hexagonal Ag3Cd (No. 194) by r2SCAN => a-axis length 5.859 Å, c 4.834 Å
hexagonal La3CuGeSe7 (No. 173) by PBE => a-axis length 10.80 Å, c 6.207 Å [observed: a = 10.62 Å (hexagonal)]
Cd2GeSiO6 (R3) by r2SCAN => a-axis length 5.000 Å, c 15.01 Å
GaN, Zn on the Ga site (Zn_{Ga}), doped with 25% zinc by PBE => a-axis length 3.213 Å, c 5.317 Å, ⟨d⟩ from the doped site to its 4 NNs 2.013 Å, change in cell volume per atom 1.004 %
orthorhombic BaSi2 (No. 70) by PBEsol => a-axis length 6.513 Å, cell parameter along the b axis 6.511 Å, c 14.08 Å, D_calc 4.303 g/cc, average distance from each atom to its closest neighbor 2.657 Å, mean separation ⟨d⟩ between silicon and its 3 closest neighbors 2.505 Å [observed: BaSi2 (orthorhombic BaSi2 type, Pnma): density = 3.68 g/cm³]
HgZnSSe (P3m1) by PBEsol => a-axis length 4.044 Å, c 20.20 Å
SrInSn (P63/mmc), Hg substituting for In, 25% Hg by r2SCAN => a-axis length 4.805 Å, c 18.88 Å, ⟨d⟩ from the doped site to its 7 NNs 3.161 Å, change in cell volume per atom -0.645 %
Ni3Si (Pm-3m) by PBEsol => a-axis length 3.461 Å, D_calc 8.178 g/cc, average distance from each atom to its closest neighbor 2.447 Å, minimum interatomic distance 2.447 Å [observed: a = 3.5 Å (L1_2), density = 7.91 g/cm³ (X-ray)]